Simulation summary

ordered SnSe<sub>0.5</sub>Te<sub>0.5</sub> (#8) by r2SCAN+rVV10 => density 6.151 g/cm³, mean distance to the nearest neighbour 2.801 Å, lattice constant a 11.97 Å, lattice constant b 4.323 Å, lattice constant c 4.635 Å, β of the conventional cell 91.73 °
Ag<sub>3</sub>Co<sub>3</sub>PtRh (#115) by PBEsol => density 11.98 g/cm³, mean distance to the nearest neighbour 2.647 Å, lattice constant a 3.815 Å, lattice constant c 7.605 Å, mean distance from the Pt site to its 12 nearest neighbours 2.660 Å
Pb4Hg2Se5Te (P-3m1) by r2SCAN => density 8.600 g/cm³, mean distance to the nearest neighbour 3.026 Å, lattice constant a 4.318 Å, lattice constant c 20.96 Å, mean distance from the Hg site to its 6 nearest neighbours 2.992 Å
C<sub>6</sub>H<sub>6</sub>IN (#11) by r2SCAN+D3(BJ) => density 2.216 g/cm³, mean distance to the nearest neighbour 1.215 Å, lattice constant a 6.161 Å, lattice constant b 6.531 Å, lattice constant c 8.167 Å, β of the conventional cell 92.62 °
C<sub>2</sub>Hf<sub>3</sub>NbSi<sub>2</sub> (#187) by r2SCAN => density 9.801 g/cm³, mean distance to the nearest neighbour 2.382 Å, lattice constant a 3.249 Å, lattice constant c 26.26 Å
Ni<sub>3</sub>PtTa<sub>8</sub> (#72) by r2SCAN => density 15.74 g/cm³, mean distance to the nearest neighbour 2.551 Å, lattice constant a 8.848 Å, lattice constant b 9.822 Å, lattice constant c 8.834 Å
LuS<sub>2</sub> (#14) by PBEsol => density 7.227 g/cm³, mean distance to the nearest neighbour 2.522 Å, lattice constant a 7.682 Å, lattice constant b 3.760 Å, lattice constant c 7.607 Å, β of the conventional cell 90.03 °
C<sub>3</sub>Ge<sub>5</sub> (#215) by r2SCAN => density 5.755 g/cm³, mean distance to the nearest neighbour 2.085 Å, lattice constant a 4.866 Å, mean distance from the C site to its 4 nearest neighbours 2.060 Å
C<sub>10</sub>H<sub>6</sub>Br<sub>2</sub>AuI<sub>4</sub>N<sub>2</sub> (#2) by r2SCAN+D3(BJ) => density 3.726 g/cm³, mean distance to the nearest neighbour 1.477 Å, lattice constant a 6.749 Å, lattice constant b 8.664 Å, lattice constant c 8.751 Å, mean distance from the Au site to its 2 nearest neighbours 2.087 Å
NbRhV<sub>4</sub> (#216), -3% [001] uniaxial strain by r2SCAN => density 7.838 g/cm³, mean distance to the nearest neighbour 2.573 Å, shortest distance from Rh to its first shell of neighbours 2.830 Å, longest distance from Rh to its first shell of neighbours 3.019 Å, mean transverse strain 1.125 %
LaCu2Ga (R-3m) by r2SCAN => density 7.158 g/cm³, mean distance to the nearest neighbour 2.612 Å, lattice constant a 4.239 Å, lattice constant c 15.01 Å, shortest distance from Cu to another atom 2.492 Å
B<sub>2</sub>PSb (#156) by r2SCAN => density 4.889 g/cm³, mean distance to the nearest neighbour 2.052 Å, lattice constant a 3.452 Å, lattice constant c 22.95 Å, mean distance from the B site to its 4 nearest neighbours 2.129 Å
O<sub>2</sub>Ti (#180) by HSE06 => density 2.264 g/cm³, mean distance to the nearest neighbour 1.801 Å, lattice constant a 5.695 Å, lattice constant c 6.257 Å, mean distance from the Ti site to its 4 nearest neighbours 1.801 Å [expt.: O2Ti (rutile, P42/mnm): density = 4.2 g/cm³ (293 K)]
MgLa3N (Pmmm) by r2SCAN => density 5.370 g/cm³, mean distance to the nearest neighbour 2.787 Å, lattice constant a 3.706 Å, lattice constant b 5.171 Å, lattice constant c 7.343 Å, mean distance from the N site to its 6 nearest neighbours 2.568 Å
CoSc<sub>2</sub>Ta (#44) by r2SCAN => density 7.536 g/cm³, mean distance to the nearest neighbour 2.604 Å, lattice constant a 3.215 Å, lattice constant b 4.738 Å, lattice constant c 9.540 Å, mean distance from the Co site to its 8 nearest neighbours 2.712 Å
Fe<sub>2</sub>V<sub>3</sub> (#12) by r2SCAN => density 7.455 g/cm³, mean distance to the nearest neighbour 2.439 Å, lattice constant a 6.997 Å, lattice constant b 4.039 Å, lattice constant c 4.777 Å, β of the conventional cell 119.2 °